Simulation summary

one adsorbed palladium atom at a step with a triangular microfacet (B type) on the (0001) surface of titanium
functional: transition-state theory on RPBE with PBEsol's prefactor
remark: the same calculation in r2SCAN+rVV10 missed its lab check on barriers; the prefactor is assumed, and may be tenfold off
rate per path of descending the step by exchange (25 °C): 50000 s⁻¹
rate per path of descending the step by exchange (100 °C): 1.7e+06 s⁻¹
rate per path of descending the step by exchange (250 °C): 9.7e+07 s⁻¹
rate per path of descending the step by exchange (400 °C): 9.1e+08 s⁻¹

a single Sb adatom at an A step (with a square microfacet) of Cu(111)
functional: transition-state theory on RPBE with r2SCAN+rVV10's prefactor
remark: the same calculation in r2SCAN+rVV10 missed its lab check on barriers; the prefactor is assumed, and may be tenfold off
rate per path of descending the step by exchange (25 °C): 2e+10 s⁻¹
rate per path of descending the step by exchange (100 °C): 5e+10 s⁻¹

a single Ru adatom at an A step (with a square microfacet), with Mn in every third site of its edge, of Ru(0001)
functional: transition-state theory on RPBE with PBEsol's prefactor
remark: the same calculation in r2SCAN+rVV10 missed its lab check on barriers; the added element's arrangement is assumed; the prefactor is assumed, and may be tenfold off
rate per path of descending the step by exchange (25 °C): 29000 s⁻¹
rate per path of descending the step by exchange (100 °C): 1.2e+06 s⁻¹
rate per path of descending the step by exchange (250 °C): 8.6e+07 s⁻¹
rate per path of descending the step by exchange (400 °C): 9.2e+08 s⁻¹

a single Ta adatom at a close-packed step of Rh(100)
functional: transition-state theory on PBEsol
remark: the same calculation in r2SCAN+rVV10 missed its lab check on barriers; the prefactor is assumed, and may be tenfold off
rate per path of descending the step by exchange (25 °C): 0.069 s⁻¹
rate per path of descending the step by exchange (100 °C): 35 s⁻¹
rate per path of descending the step by exchange (250 °C): 43000 s⁻¹
rate per path of descending the step by exchange (400 °C): 2.2e+06 s⁻¹

a single Cr adatom at a close-packed step of Pt(100)
functional: transition-state theory on RPBE with r2SCAN+rVV10's prefactor
remark: the same calculation in r2SCAN+rVV10 missed its lab check on barriers; the prefactor is assumed, and may be tenfold off
rate per path of descending the step by exchange (25 °C): 35000 s⁻¹
rate per path of descending the step by exchange (100 °C): 1.5e+06 s⁻¹
rate per path of descending the step by exchange (250 °C): 1.1e+08 s⁻¹
rate per path of descending the step by exchange (400 °C): 1.3e+09 s⁻¹

Zr/Ag(100), single adatom at a close-packed step
functional: transition-state theory on RPBE with r2SCAN+rVV10's prefactor
remark: the same calculation in r2SCAN+rVV10 missed its lab check on barriers; the adatom is metastable, as it's lower once it enters or rearranges the surface; functionals disagree on its spin; the prefactor is assumed, and may be tenfold off
rate per path of descending the step by exchange (25 °C): 6.6e+10 s⁻¹
rate per path of descending the step by exchange (100 °C): 1.4e+11 s⁻¹

isolated Mo adatom at the A step of stepped Os(0001) (square microfacet)
functional: transition-state theory on RPBE with r2SCAN+rVV10's prefactor
remark: the same calculation in r2SCAN+rVV10 missed its lab check on barriers; the prefactor is assumed, and may be tenfold off
rate per path of descending the step by exchange (25 °C): 4.9e-05 s⁻¹
rate per path of descending the step by exchange (100 °C): 0.12 s⁻¹
rate per path of descending the step by exchange (250 °C): 830 s⁻¹
rate per path of descending the step by exchange (400 °C): 110000 s⁻¹

one adsorbed platinum atom at a step with a triangular microfacet (B type) on the (0001) surface of zirconium
functional: transition-state theory on PBEsol
remark: the same calculation in r2SCAN+rVV10 missed its lab check on barriers; the prefactor is assumed, and may be tenfold off
rate per path of descending the step by exchange (25 °C): 4.1e+06 s⁻¹
rate per path of descending the step by exchange (100 °C): 5.9e+07 s⁻¹
rate per path of descending the step by exchange (250 °C): 1.2e+09 s⁻¹
rate per path of descending the step by exchange (400 °C): 6.7e+09 s⁻¹

Pd/Au(100), single adatom at a close-packed step
functional: transition-state theory on r2SCAN+rVV10
remark: this method missed its lab check on barriers; the prefactor is assumed, and may be tenfold off
rate per path of descending the step by exchange (25 °C): 21000 s⁻¹
rate per path of descending the step by exchange (100 °C): 920000 s⁻¹
rate per path of descending the step by exchange (250 °C): 6.8e+07 s⁻¹
rate per path of descending the step by exchange (400 °C): 7.4e+08 s⁻¹

isolated Fe adatom at the A step of stepped Re(0001) (square microfacet)
functional: transition-state theory on PBEsol with r2SCAN+rVV10's prefactor
remark: the same calculation in r2SCAN+rVV10 missed its lab check on barriers; the prefactor is assumed, and may be tenfold off
rate per path of descending the step by exchange (25 °C): 5.0 s⁻¹
rate per path of descending the step by exchange (100 °C): 1100 s⁻¹
rate per path of descending the step by exchange (250 °C): 560000 s⁻¹
rate per path of descending the step by exchange (400 °C): 1.7e+07 s⁻¹

a single Zr adatom at a B step (with a triangular microfacet) of Al(111)
functional: transition-state theory on r2SCAN+rVV10
remark: this method missed its lab check on barriers; the adatom is metastable, as it's lower once it enters or rearranges the surface; the prefactor is assumed, and may be tenfold off; only a scale, as the barrier is under 3 kT
rate per path of descending the step by exchange (25 °C): 1.2e+12 s⁻¹
rate per path of descending the step by exchange (100 °C): 1.3e+12 s⁻¹
rate per path of descending the step by exchange (250 °C): 1.5e+12 s⁻¹
rate per path of descending the step by exchange (400 °C): 1.6e+12 s⁻¹

a single Nb adatom at a close-packed step of V(110)
functional: transition-state theory on RPBE with PBEsol's prefactor
remark: the same calculation in r2SCAN+rVV10 missed its lab check on barriers; the prefactor is assumed, and may be tenfold off
rate per path of descending the step by exchange (25 °C): 9.2e+09 s⁻¹
rate per path of descending the step by exchange (100 °C): 2.7e+10 s⁻¹
rate per path of descending the step by exchange (250 °C): 9.2e+10 s⁻¹

isolated Mn adatom at the A step of stepped Pd(111) (square microfacet)
functional: transition-state theory on RPBE with PBEsol's prefactor
remark: the same calculation in r2SCAN+rVV10 missed its lab check on barriers; the slab's magnetism may be an artefact; the prefactor is assumed, and may be tenfold off
rate per path of descending the step by exchange (25 °C): 4.2e+08 s⁻¹
rate per path of descending the step by exchange (100 °C): 2.4e+09 s⁻¹
rate per path of descending the step by exchange (250 °C): 1.7e+10 s⁻¹
rate per path of descending the step by exchange (400 °C): 5.1e+10 s⁻¹

Mn/Ni(100), single adatom at a close-packed step
functional: transition-state theory on r2SCAN+rVV10 with RPBE's prefactor
remark: this method missed its lab check on barriers; the prefactor is assumed, and may be tenfold off
rate per path of descending the step by exchange (25 °C): 0.00045 s⁻¹
rate per path of descending the step by exchange (100 °C): 0.69 s⁻¹
rate per path of descending the step by exchange (250 °C): 2900 s⁻¹
rate per path of descending the step by exchange (400 °C): 300000 s⁻¹